{"formula": "Zr₂Si(001)/Hf₂Si(001) interface", "xc": "r2SCAN+rVV10", "work of separation [J/m²]": 5.09, "shortest distance across [Å]": 2.58, "contact potential [eV]": 0.471}
{"formula": "MoO₃(100)/AlSb(110) interface", "xc": "r2SCAN+rVV10", "work of separation [J/m²]": 1.02, "shortest distance across [Å]": 1.72, "interface dipole [eV]": 2.37}
{"formula": "P63/mmc Mg(0001) on P63/mmc Ti2AlN(0001)", "xc": "r2SCAN+rVV10", "work of separation [J/m²]": 2.66, "shortest distance across [Å]": 2.77, "contact potential [eV]": -1.03}
{"formula": "P-4m2 AlInP2(100) [zincblende (110)] on I4/mmm Cs2HgO2(001), fit 3", "xc": "r2SCAN+rVV10", "work of separation [J/m²]": 0.181, "shortest distance across [Å]": 3.62, "interface dipole [eV]": 1.12}
{"formula": "P-421c Pd4Se(001) on C2/c Bi2Ti4O11(100)", "xc": "r2SCAN+rVV10", "remark": "this method failed a lab check: work of separation", "work of separation [J/m²]": 0.791}
{"formula": "Pbcn CaNb2O6(010) on R-3 MgTiO3(10-14)", "xc": "r2SCAN+rVV10", "work of separation [J/m²]": 1.10, "shortest distance across [Å]": 1.96, "interface dipole [eV]": 0.260}
{"formula": "TaB₂(10-11)/Ca₄Al₆O₁₃(100) interface, fit 2", "xc": "r2SCAN+rVV10", "remark": "this method failed a lab check: work of separation", "work of separation [J/m²]": 0.849}
{"formula": "ZrPtGe(001)/NaYS₂(0001) interface", "xc": "r2SCAN+rVV10", "remark": "this method failed a lab check: work of separation", "work of separation [J/m²]": 0.979}